DFT results

Ca1 Ni2 Zn3 in P6/mmm, at the r2SCAN equilibrium geometry by HSE06 → average Fermi velocity 6.89 ×10⁵ m/s